DFT results

DFT-r2SCAN predicts that A-type diterbium trioxide has an electron effective mass mn* (density of states) of 1.3 m_e, an effective density of states in the conduction band at room temperature of 3.5e+19 cm^-3, an energy offset of the second conduction band from the first of 1.62 eV, a hole effective mass of 1.2 m_e, an effective hole mass for density of states calculations of 1.3 m_e and an effective density of states in the valence band at room temperature of 3.6e+19 cm^-3.

r2SCAN + spin-orbit coupling gives Li7B18Cl [Amm2] a valence-band spin splitting Δv of 0.00 meV and a conduction-band spin splitting of 0.00 meV.

GW (G0W0 from r2SCAN) gives cubic zinc titanium oxide (Zn2Ti3O8) [No. 212] a calculated VBM–CBM gap of 4.71 eV.

DFT-HSE06 predicts that triclinic C20H28Cu3N4O16 [No. 2] has a calculated smallest direct gap of 4.02 eV.

DFT-r2SCAN predicts that hexagonal YRuSn intermetallic [No. 189] has a Sn 5p orbital occupancy per atom of 2.7 and a DOS-weighted average of E − EF over occupied Sn 5p states of -2.89 eV.

DFT-r2SCAN gives antimony-121 Mössbauer spectra of monoclinic Ge9Sb3Ti20 [No. 6] a ⟨δ⟩ relative to InSb of 2.15 mm/s.

r2SCAN+U shifted to the HSE06 gap gives trigonal AsCoO6Sb [No. 163] a refractive index at 589 nm (E ⊥ c) of 2.03 and a RI at 589 nm (along c) of 1.95.

DFT-r2SCAN predicts that monoclinic SrLa8Co2 intermetallic [No. 12] has a reflectivity (450 nm) of 57 %, a reflectivity (550 nm) of 62 %, a reflectivity (633 nm) of 60 % and a reflectivity (650 nm) of 60 %.